Calculations on MgZnSe2 (Cm) with DFT-PBEsol yield an average distance from the Se site to its 4 nearest neighbors of 2.508 Å.